According to HSE06 ΔSCF on r2SCAN+rVV10 geometries, a surface Si atom (bonded to Cl, Si and Ge, and to 2 O of the adsorbate; 1.3 Å below the adsorbate-free surface's top heavy atom) beside reacted H2O2 (split into 2 × OH (on Si)) on Si$_{0.5}$Ge$_{0.5}$(100)(2×1) surface with one chlorine atom bonded to each end of every dimer (coverage 0.82 × 10¹⁴ cm⁻²) (remark: one random arrangement of the alloy; other products may be lower) has an E$_{B}$(Si 2p3/2) (adsorbate-free surface E$_{vac}$ = 0, calibrated to one experimental line) of 107.16 eV and a ΔBE(Si 2p3/2) vs. the substrate peak of 1.72 eV.
At the HSE06 ΔSCF on r2SCAN+rVV10 geometries level, a surface Si atom (bonded to 3 C, and to F of the adsorbate; level with the adsorbate-free surface's top heavy atom; one of 2 alike) beside reacted ClF3 (split into ClF (with no bond to the surface) and 2 × F (on Si)) on 4H-SiC(0001) surface with each topmost Si atom capped by one H atom (coverage 1.02 × 10¹⁴ cm⁻²) (remark: other products may be lower) shows an E$_{B}$(Si 2p3/2) (adsorbate-free surface E$_{vac}$ = 0, calibrated to one experimental line) of 106.29 eV and a ΔBE(Si 2p3/2) vs. the substrate peak of 0.65 eV.
According to r2SCAN ΔSCF on r2SCAN+rVV10 geometries, a surface Si atom (bonded to 3 N, and to C of the adsorbate; 0.2 Å below the adsorbate-free surface's top heavy atom) beside intact adsorbed hexafluorobutadiene on adsorbate-free β-Si$_{3}$N$_{4}$(0001) (coverage 0.67 × 10¹⁴ cm⁻²) (remark: its lab check passed, but had no case like this; the surface is metastable, as it has a lower form; at best metastable, as a reacted form is lower) has an E$_{B}$(Si 2p3/2) (adsorbate-free surface E$_{vac}$ = 0, calibrated to one experimental line) of 106.27 eV, a ΔBE(Si 2p3/2) vs. the substrate peak of -0.54 eV, an initial-state component of the Si 2p3/2 binding energy shift with respect to the substrate line of -0.54 eV and a final-state component of the Si 2p3/2 CLS (referenced to the substrate line) of 0.00 eV.